Calculated properties

Q: What does r2SCAN+rVV10 give for the reaction O-[C3H9Si]* + AlH3(NMe3) → O-AlH2(NMe3)* + [C3H9Si]H (AlH3(NMe3) = trihydrido(trimethylamine)aluminium) at a full inhibitor layer of (dimethylamino)trimethylsilane (bound by SiMe3(NMe2) + H* → SiC3H9* + C2H7N; 0.7 per nm²) on methylated amorphous SiO2 with 2.8 Si-CH3/nm² and 1.4 OH/nm² (model of SiOCH) (1.45 nm² cell) (remark: an unconfirmed saddle; one patch of a glass that a learned potential made; the slab may have a lower form)?
A: The Bader atomic charge of the O atom taking part in the reaction, at the transition state is -1.71 e, the Bader atomic charge of the Si atom taking part in the reaction, at the transition state is 2.97 e, the Bader atomic charge of the Al atom taking part in the reaction, at the transition state is 2.40 e and the Bader atomic charge of the H atom taking part in the reaction, at the transition state is -0.78 e.